Simulation summary

1. In3TeIS [P3m1]: rev-vdW-DF2 electronic density of states near the Fermi level (within about 0.2 eV) 0.235 states/eV per atom
2. intermetallic Ca4Pt [Pm-3m], cell parameters taken from Ca4Ni: DFT-HSE06 electronic density of states near the Fermi level (within about 0.2 eV) 0.505 states/eV per atom
3. intermetallic TiRhAl2 [P-6m2]: WC electronic density of states near the Fermi level (within about 0.2 eV) 0.833 states/eV per atom, mean carrier speed at the Fermi energy 3.241 10⁵ m/s
4. CaAg2Ge2 (calcium silver germanide) [I4/mmm], uniaxial strain ∥ [110]: +1%: DFT-PBEsol electronic density of states near the Fermi level (within about 0.2 eV) 0.289 states/eV per atom, E_strained − E_unstrained 0.342 meV per atom, σ (uniaxial, tension positive) 0.537 GPa
5. intermetallic ZrMoZn4 [F-43m]: DFT (LDA) electronic density of states near the Fermi level (within about 0.2 eV) 0.471 states/eV per atom
6. Cd3Ir2Ag [P4/mmm]: LAK electronic density of states near the Fermi level (within about 0.2 eV) 0.350 states/eV per atom
7. CaMnCoP2 (calcium manganese cobalt phosphide) [I-4m2]: DFT-HSE06 electronic density of states near the Fermi level (within about 0.2 eV) 0.256 states/eV per atom, modulus of rigidity (Hill average) 92.89 GPa, Young's modulus (Voigt–Reuss–Hill average) 212.8 GPa, C11 321.9 GPa, C12 69.23 GPa, C13 47.50 GPa
8. Ga5N2AsSb2 [R3m]: DFT-HSE06 electronic density of states near the Fermi level (within about 0.2 eV) 0.121 states/eV per atom